First-principles data

Formula	Space group	System	Functional	Remark	Result
tetragonal ordered GaSb0.5P0.5	P-4m2, #115	-	LDA	doubtful: it includes the strain energy of another functional's geometry	enthalpy of mixing ΔH_mix from the F-43m end members GaP and GaSb 72.42 meV atom⁻¹
orthorhombic Hf2TiGeO8	C222, #21	-	evGW0@PBEsol	-	calculated direct band gap 5.741 eV
Cu2TeCl6	R-3	-	HSE06+D3	-	volume 25.4 Å³/atom
orthorhombic CaAuLi	Imm2, #44	at a pressure of 1.5 GPa	r2SCAN+SOC	-	volume 20.9 Å³/atom
monoclinic Li2YAlSeS3	Pm, #6	-	rSCAN	-	calculated direct band gap 2.231 eV
CuAu-ordered Al0.5Ga0.5N	-	(1,1) superlattice	HSE06	-	calculated electronic band gap 4.18 eV
monoclinic Ga2AlPTe3	Cm, #8	-	SG4	-	E_f -0.28 eV atom⁻¹
SrZn2O3	Immm	-	optB86b-vdW	doubtful: it includes the strain energy of another functional's geometry	E_f -2.03 eV atom⁻¹
MgBe5S2Te4	P3m1	-1.5% uniaxial strain along [0001]	r2SCAN	without LO-TO splitting	highest phonon wavenumber at q = 0 (without LO–TO splitting) 625 cm-1
trigonal ordered In0.25Al0.75P0.75As0.25	P3m1, #156	-	r2SCAN+rVV10	-	calculated electronic band gap 1.72 eV
HgCd4Se5	I-4	-	HSE06	-	density 5.966 g/cm3; mean nearest-neighbour distance 2.661 Å; lattice parameter along the a axis 9.725 Å; unit-cell parameter c 6.151 Å; average Hg-site bond length (4 nearest neighbors) 2.675 Å
InMnGaF6	P312	+3% biaxial strain in the (0001) plane, other dimensions held	PBEsol0	-	softest optical mode frequency at q = 0 (negative if unstable) 34.35 cm-1
tetragonal ordered ZnGe0.5Si0.5N2	I-42m, #121	-	LAK	-	hole effective mass mh* harmonically averaged over directions 1.303 m_0
orthorhombic NbInGa	Cmcm, #63	-	PBEsol	-	incompressibility 127 GPa
A15 V3Pt	-	+2.4% biaxial strain in (001), no Poisson relaxation	PBEsol	without LO-TO splitting	highest phonon wavenumber at q = 0 (without LO–TO splitting) 266 cm-1
Sr2PtSe	R-3m	-	PBEsol	-	softest optical mode frequency at q = 0 (negative if unstable) 80.16 cm-1